First-principles data

NbMo3S2Se6 (Cm), neutral S-on-Se antisite (site 2 of 6), 24-atom cell by r2SCAN+D3(BJ) -> DOS within ~0.4 eV of EF 0.293 states/eV per atom
TiMoGe4 (C2/m), neutral Ge vacancy (next to 5 Ge, 3 Mo and 2 Ti), 36-atom cell by SOGGA -> DOS within ~0.4 eV of EF 0.507 states/eV per atom
A15 Mo3Si (Pm-3n), La substituting for Mo, 1 in 24 by DFT (r2SCAN) -> DOS within ~0.4 eV of EF 0.496 states/eV per atom
As₂Ge₂HfZr (P4mm) by SCAN+rVV10 -> DOS within ~0.4 eV of EF 0.323 states/eV per atom
Si₅Sn (Cmc2₁), In_Si center (site 2 of 5), 1/30 substitution by r2SCAN+SOC -> DOS within ~0.4 eV of EF 0.092 states/eV per atom
AlCu₃La₂ (P6₃/mmc), neutral La_Al center, calculated in a cell of 36 atoms by DFT (r2SCAN) -> DOS within ~0.4 eV of EF 0.597 states/eV per atom
Hf₃InTi (Cmcm) by r2SCAN+rVV10 -> DOS within ~0.4 eV of EF 0.924 states/eV per atom
Co₂HfSi₂ (I4/mmm), Mn_Co center, 1/10 substitution by HSE03 -> DOS within ~0.4 eV of EF 0.322 states/eV per atom
Au12CuIn3 (P4/mmm), neutral In-on-Au antisite (site 1 of 5), 32-atom cell by WC (remark: doubtful) -> DOS within ~0.4 eV of EF 0.341 states/eV per atom
CoMn₄Ni₃ (Im3̄m) by DFT (r2SCAN) -> DOS within ~0.4 eV of EF 0.270 states/eV per atom, electron spin polarization in an energy window around EF 12.11 %, maximum site-projected spin moment 3.687 μB
Al₄N₃P (P3m1), neutral P_Al center (site 4 of 4), calculated in a cell of 32 atoms by optB88-vdW -> DOS within ~0.4 eV of EF 0.019 states/eV per atom
Bi₄PdRh (P4/mmm) by optB88-vdW -> DOS within ~0.4 eV of EF 0.560 states/eV per atom
CoFeGa₂Hf₂Ir₂ (P4̄m2), neutral Fe_Co center, calculated in a cell of 32 atoms by DFT (r2SCAN) (remark: doubtful) -> DOS within ~0.4 eV of EF 0.274 states/eV per atom, electron spin polarization in an energy window around EF 8.64 %, total spin moment ms of the cell 3.105 μB, maximum site-projected spin moment 1.380 μB
Mg₂Pt₃Si (R3̄m) by hybrid DFT (HSE06) -> DOS within ~0.4 eV of EF 0.192 states/eV per atom
Sn₂Ta (I4/mcm) by DFT (LDA) -> DOS within ~0.4 eV of EF 0.582 states/eV per atom
CrN₃Ti₂ (C2/m), Bi_Ti center (site 2 of 3), 25% Bi substitution by DFT-PBEsol -> DOS within ~0.4 eV of EF 0.461 states/eV per atom, electron spin polarization in an energy window around EF 9.50 %, total spin moment ms of the cell 3.22 μB, maximum site-projected spin moment 1.682 μB
Pt2ZnGa2 (P-3m1), Cu substituting for Zn, 1 in 6 by hybrid DFT (HSE06) -> DOS within ~0.4 eV of EF 0.271 states/eV per atom
AgCu₂GaS₄ (Pmn2₁), Zn_Ga center, 1/4 substitution by hybrid DFT (HSE06) -> DOS within ~0.4 eV of EF 0.499 states/eV per atom
Mg₃PtSi₂Y₃ (P6̄2m), neutral Siᵢ center, calculated in a cell of 27 atoms by DFT-PBEsol -> DOS within ~0.4 eV of EF 0.392 states/eV per atom
Zr2NiZn3 (P63/mmc), Ta substituting for Zr, 1 in 12 by r2SCAN+SOC -> DOS within ~0.4 eV of EF 0.812 states/eV per atom
AlMn (Pm3̄m) by DFT-PBEsol -> DOS within ~0.4 eV of EF 0.975 states/eV per atom, electron spin polarization in an energy window around EF -76.44 %, maximum site-projected spin moment 1.847 μB; vs experiment: AlMn (τ, P4/mmm): ordered moment = 1.94 μB (for Mn)
IrMgP (P6̄2m), As_P center (next to 3 Ir and 6 Mg), 16.7% As substitution by AM05 -> DOS within ~0.4 eV of EF 0.279 states/eV per atom
BaMgCu2 (P63/mmc) by N12 -> DOS within ~0.4 eV of EF 0.521 states/eV per atom
Ba2MgAu4Si3 (P-4m2), neutral Si vacancy (4-fold site), 40-atom cell by DFT-PBEsol -> DOS within ~0.4 eV of EF 0.457 states/eV per atom